Calculated properties

Co5NaO3F5 (space group Cm, No. 8) was studied in SevenNet-0 (machine-learned potential) (remark: not the ground state), where its volume equals 12.2 A^3/atom.
Within PET-MAD-S 1.6 (machine-learned potential), Cr3C2N (space group P-62m, No. 189) (ε_biax = +0.8% in the (0001) plane) is found to have a volume of 8.2 A^3/atom.